DFT results

Task: estimate the HISS result for K incorporated on the Cs sublattice in CsCaAt3 (P63/mmc) (1 in 6).
Answer: computed maximum bandgap in the neighbourhood of the Fermi energy 3.775 eV and computed E_gap (HOMO-LUMO) 3.775 eV

Q: What does HSE give for a neutral Te vacancy in K5AuO2Te (P4/mmm) (36-atom cell)?
A: The computed maximum bandgap in the neighbourhood of the Fermi energy is 1.830 eV and the computed E_gap (HOMO-LUMO) is 0.212 eV.

Task: estimate the HSE result for neutral antisite In on the Ga sublattice (site 2 of 3) in InGa5Sb6 (R3) (24-atom cell).
Answer: computed maximum bandgap in the neighbourhood of the Fermi energy 0.453 eV and computed E_gap (HOMO-LUMO) 0.453 eV

Q: What does DD-PBE0 give for a neutral missing S atom (site 6 of 6) in ordered Cd0.875Zn0.125S0.75Se0.25 (P3m1) (48-atom cell)?
A: The computed maximum bandgap in the neighbourhood of the Fermi energy is 2.023 eV and the computed E_gap (HOMO-LUMO) is 2.023 eV.